First-principles data

[r2SCAN+rVV10//rev-vdW-DF2] decomposition of surface-bound MoO(OH)I2 to surface-bound MoO2I2 and hydrogen adatom on Mo(111) (remark: the same calculation in rev-vdW-DF2 missed its lab check): barrier height from the adsorbed reactant to the transition state = 1.30 eV
[harmonic transition-state theory on r2SCAN+rVV10//rev-vdW-DF2] reaction AlH(CH3)2* → AlH(CH3)* + CH3* on Al-terminated RuAl(100) precovered with 1.9 chd per nm², 1.61 nm² cell, chd: 1,3-cyclohexadiene (remark: the same calculation in rev-vdW-DF2 missed its lab check on clean surfaces' barriers): log₁₀ of the forward rate constant k_f (s⁻¹) at 200 °C = 0.9, log₁₀ of the forward rate constant k_f (s⁻¹) at 300 °C = 3.1, log₁₀ of the forward rate constant k_f (s⁻¹) at 400 °C = 4.6, base-10 logarithm of the per-site reverse rate constant in s⁻¹ at 300 °C and unit coverages = 7.7, log10 γ (reaction probability per gas-phase collision with the surface, no blocking by the layer, 300 °C) = 0.0
[r²SCAN] Al-for-Mo substitution at the (112)[1-10] symmetric tilt grain boundary in MoSi2 with the C11b structure, Γ = 1/0.82 atoms/nm² (remark: not checked against measurements): energy change on moving the solute from a substitutional site in bulk MoSi2 to the most stable segregation site = -1.16 eV
[LAK with a full core hole on r2SCAN geometries] amorphous Ga-Zn oxide (Ga:Zn = 5:1), O atom (neighbours Ga at 1.84 Å (which has 4 O), Zn at 2.04 Å (3 O), Zn at 2.06 Å (4 O), Zn at 2.10 Å (5 O); 2.65 Å from the defect) at an O vacancy (charge 0; the missing O was bonded to 1 Ga and 2 Zn; nearest metals Ga at 1.5 Å, Zn at 1.6 Å, Zn at 2.5 Å, Ga at 3.2 Å and Ga at 3.5 Å), 1 eV broadening, energy scale calibrated to ZnO's measured peak (remark: such values missed their lab check; a learned potential made the glass): energy position of peak 5 of 5 in the O K-edge X-ray absorption near-edge structure = 546.4 eV
[HSE06] monoclinic (P21/c) ZrO2 with Sr on 6.25% of the cation sites and W on 6.25% of the cation sites, stress-free, one quasi-random Zr28Sr2W2O64 cell: mean strain-clamped static permittivity, electronic plus ionic = 22.4, lowest principal static κ at fixed strain = 17.8, median principal value of the static relative permittivity tensor, constant strain = 23.0, largest principal low-frequency dielectric constant, clamped (fixed strain) = 26.3
[RPBE on r2SCAN geometries] TaN (P-6m2), Na dissolved, Δμ_i ≤ 0 and vacancy E_f ≥ 0 as the only bounds on the rich limits, no limits from other compounds (remark: the same calculation in r2SCAN missed its lab check; a structure wasn't relaxed in its final electronic state; this route is in doubt): Q (V_Ta mechanism, equilibrium, Ta-rich, from the most stable site) = 5.29 eV, activation energy for Ta-vacancy-mediated diffusion at equilibrium under N-rich conditions, referenced to the most stable site = 3.40 eV
[PBEsol on HSE06 geometries] baddeleyite-type HfO2, Ta–Zr defect pair (Ta_Hf–Zr_Hf), charge -1, spin 1, about C1 symmetry, nucleus: Hf with 7 O at 2.06 to 2.25 Å, 3.39 Å from the atom with the most spin: net unpaired spin inside the atomic Voronoi polyhedron = 0.022 electrons
[PBEsol] amorphous phase of Ru24Mo36N40, melt-and-quench method (remark: a learned potential made the glass): density d = 8.84 g/cc
[r²SCAN] amorphous In-Ga-Zn oxide (In:Ga:Zn = 2:1:1), In atom (bonded to 6 O at 2.10 to 2.23 Å), defect-free, quenched sample 8 (remark: such values missed their lab check, which had only other elements; a learned potential made the glass): ¹¹⁵In nuclear quadrupole coupling constant (C_Q) = -91 MHz, quadrupole asymmetry parameter η = 0.78
[r²SCAN] amorphous 3:2:1 indium-gallium-zinc oxide, O atom (bonded to 2 In and 2 Ga at 1.88 to 2.49 Å), quenched structure 3, no defects (remark: such values missed their lab check; a learned potential made the glass): ¹⁷O C_Q = 5.08 MHz, quadrupole asymmetry parameter η = 0.53
[RPBE//rev-vdW-DF2] CCHC* dissociation into CHC* and C* on Ir(211) with 5.5 preadsorbed O atoms per nm², surface cell area 1.09 nm²: barrier height from the adsorbed reactant to the transition state = 1.59 eV, reverse activation energy relative to the separately adsorbed products = 2.15 eV, ΔE_a,app (covered − clean), with gas-phase reference states = 1.05 eV
[r2SCAN+rVV10//rev-vdW-DF2] RhCl(PF3)2* → RhCl(PF3)* + PF3* on CH3-precovered Rh(111) (6.4 CH3/nm²), surface cell area 1.57 nm² (remark: the same calculation in rev-vdW-DF2 missed its lab check on clean surfaces' barriers; the barrier may be too high, as the path starts above the reactants' lowest state; any barrier to entering the layer is left out; the slab's lower magnetic state isn't used): TS energy vs. gas-phase reactant = -2.32 eV
[r²SCAN] amorphous InZnO_x (In/Zn = 1/5), Zn atom (bonded to 4 O; 3.68 Å from the defect) at interstitial H (charge -1; as a hydroxyl; nearest metals Zn at 2.3 Å, Zn at 2.3 Å, Zn at 2.5 Å, Zn at 2.5 Å and In at 2.6 Å) (remark: not checked against measurements; a learned potential made the glass; it may ionize in a larger cell; metals trap two of the electrons, and in HSE06 such forms are almost never as stable as charge +1; without the cell's charged background, about 0.2 eV higher per unit of positive charge; with the core hole its sign may differ): Zn 1s binding energy shift without final-state effects, relative to the Zn average in the defect-free film = 0.17 eV, initial-state contribution to the Zn 1s binding energy shift, referenced to the same atom with no defect present = -0.11 eV
[r2SCAN+rVV10] SiO2(101) (α-cristobalite, 4.9 single silanols/nm²), band of the bend of OH bonded to Si (one mode per cell) at the reacting site before the step Hf-O-H* + InMe3 → Hf-O-InMe2* + CH4 (earlier: HfCl4 binds at O-H and loses Cl as HCl, then H2O replaces the grafted group's Cl with OH, releasing HCl (three times)), cell area 1.6 nm² (remark: such values missed their lab check in r2SCAN+rVV10): harmonic vibrational wavenumber ν̃ = 1087 cm-1, harmonic frequency with H replaced by D = 808 cm-1
[harmonic transition-state theory on r2SCAN+rVV10//rev-vdW-DF2] the reaction MoF6* → MoF5* + F* on Si-terminated Mo3Si(110) precovered with 14.8 F per nm², 1.35 nm² cell (remark: the same calculation in rev-vdW-DF2 missed its lab check on clean surfaces' barriers; the surface itself rearranges; the layer has a lower arrangement that the search missed; the saddle has no imaginary mode on a rigid slab; the layer rearranges into a higher form than its reference, and a lower one may exist; may include a further rebuilding of the surface): log₁₀ of the forward rate constant k_f (s⁻¹) at 200 °C = 9.5, log₁₀ of the forward rate constant k_f (s⁻¹) at 300 °C = 10.0, log₁₀ of the forward rate constant k_f (s⁻¹) at 400 °C = 10.4
[r2SCAN+rVV10] hydroxylated anatase TiO2(001) surface (4.7 terminal OH/nm²), C atom (bonded to 3 H and C) of intact adsorbed Si(nPr)(OMe)3, adsorbate coverage of 0.78 per nm² (remark: the real surface's full reconstruction is left out): interatomic distance between bonded C and H atoms = 1.09 Å, C–C bond length = 1.52 Å, height along the surface normal, measured from the adsorbate-free slab's topmost heavy atom = 2.9 Å